Calculated properties

At the PBEsol on HSE06 geometries level, the Al–Sn complex (Al_Si–Sn_Si) in α-quartz SiO₂ [No. 154] (charge +1, spin 1, about C1 symmetry, nucleus: Si with 4 O at 1.59 to 1.68 Å, 4.39 Å from the atom with the most spin) (remark: HSE06, which gave the structure, may spread the hole too far) shows a spin-up minus spin-down electron count in the atom's Voronoi cell of -0.008 electrons.
At the rev-vdW-DF2//r2SCAN+rVV10 level, the removal of one surface atom as InCl3(g) on initially bare InP(110), after adsorbing 6.1 HCl per nm² (1.47 nm² cell) (remark: not checked against measurements; a rebuilt layer, which a real surface needn't reach; an upper bound) shows a removal energy at the easiest site found, with any ligands taken from the surface of 1.63 eV.
At the rev-vdW-DF2 level, the surface reaction SiH₃N(CH₃)₂* → N(CH₃)₂* + SiH₃* on the Si termination of HfSi(210) indexed with b < c < a shows a breaking N-Si bond distance at the TS of 2.40 Å, a magnitude of the TS imaginary frequency with the slab atoms held fixed of 161 cm^-1, a Q_ads^TS (Bader, net) of -0.84 e and a zero-point energy correction to the forward activation energy of -0.06 eV.
According to r2SCAN-D4/SMD//B3LYP-D4 with 12 explicit outer waters, the aqueous-phase ligand exchange [Co(NO₃)(H₂O)₅]²⁺ + NO₃⁻ → [Co(NO₃)₂(H₂O)₄]⁺ + H₂O (ligand, in any protonation state: nitrate) (remark: the same calculation in ωB97M-V/SMD missed its lab check; the method's mean absolute error on like measurements is 2.9 log units) has a binding constant expressed as log10 K at 25 °C of 0.8.
At the DFT (r2SCAN) level, a Zn atom (bonded to 5 O; 2.72 Å from the defect) at an O vacancy holding one H (charge -1; as H on metal; the missing O was bonded to 2 In and 1 Zn; nearest metals In at 1.8 Å, In at 1.9 Å, Zn at 2.2 Å, Ga at 2.8 Å and Ga at 3.0 Å) in amorphous InGaZnO4 (remark: not checked against measurements; a learned potential made the glass; the structure isn't a minimum in HSE06; it may ionize in a larger cell; metals trap two of the electrons, and in HSE06 such forms are almost never as stable as charge +1; without the cell's charged background, about 0.2 eV higher per unit of positive charge; with the core hole its sign may differ) shows an initial-state Zn 1s core-level shift (CLS) from the mean Zn binding energy in the defect-free film of 0.01 eV and a ΔEB(Zn 1s, initial state) with respect to the same site in the defect-free cell of -0.04 eV.
According to r2SCAN+rVV10, the reaction AlBr2* + F* + SiBr4(g) → AlBr3* + SiFBr3(g) at a top Al atom (originally bonded to 5 F) on α-AlF3(11-20) (1.39 nm² cell) (remark: not checked against measurements; a state may be metastable) has a reaction energy of the ligand's uptake of 0.10 eV.
According to CCSD(T)//ωB97X-D3(BJ), the gas-phase protolysis PtH2(CH3)Cp + H2 → PtH3Cp + CH4 (remark: the same calculation in ωB97M-V missed its lab check on transition metals' reaction enthalpies) has an enthalpy change from reactants to products at 298 K of -81.7 kJ mol⁻¹.
At the r2SCAN+rVV10 level, the reaction SiMe3(NMe2) → SiMe3* + NMe2* (dissociative adsorption) on unpassivated Ni(111) surface (lateral cell area of 0.83 nm²) shows a ΔE_ZPE of adsorption, prior to reaction of -0.02 eV.
At the RPBE ΔSCF on r2SCAN+rVV10 geometries level, a C atom (bonded to 3 H and Al, and to W of the surface) of intact adsorbed AlMe2(OiPr) on uncovered (110) face of tungsten (θ = 0.88 nm⁻²) (remark: its lab check passed, but had no case like this; at best metastable, as a reacted form is lower) shows a C 1s core-level binding energy (CLBE, Fermi-level reference, aligned to one measured peak) of 283.48 eV.
According to r2SCAN on r2SCAN+rVV10 geometries, an F atom (bonded to Si of the surface) of reacted WF6 (split into F5W (on N) and F (on Si)) on amorphous Si₃N₄ with surface densities of 4.3 F per nm² and 4.3 NH per nm² (θ = 0.86 nm⁻²) (remark: one small patch, and a learned potential made the glass; the surface is metastable, as it has a lower form; other products may be lower) has a F Bader charge (ground state) of -0.86 e, a Q_Bader of F (final state, incl. core-hole charge) of -0.04 e and a Bader electron gain ΔN of the adsorbate in response to core ionization (overestimates the transferred charge) of 0.07.
According to r2SCAN ΔSCF on HSE06 geometries, a Si atom (bonded to 3 O at 1.59 to 1.71 Å and 1 N at 1.73 Å; 3.1 Å from the defect's centre; 0.9 Å into the amorphous SiO2 from the interface) at a Ga dangling bond (backed by three N) with added H (charge +2; 0.3 Å into the amorphous SiO2 from the interface) in a stack of GaN(11̄00) with an overlayer of SiO₂ (remark: atoms' shifts narrowly missed their lab check; one small model of the interface; the passivant doesn't stay bonded at the defect; a bond of the stack has broken; the defect has rebonded away from its first site; the frozen core made Si's shifts 12% too large in test molecules) has a silicon 2p binding energy minus its average over the interior of the amorphous SiO₂ lacking the defect of 1.29 eV.
At the hybrid DFT (HSE06) level, the N–Zn complex (N_O–Zn_Ga) in monoclinic Ga₂O₃ (lowest-energy configuration for each charge state) (remark: the pair may not be bound; not checked against measurements) shows a relaxation volume (charge state -1, electron reservoir at the VBM) of 6.1 Å^3 and a trace of the relaxation volume tensor for q = -1, EF at the CBM of -1.3 Å^3.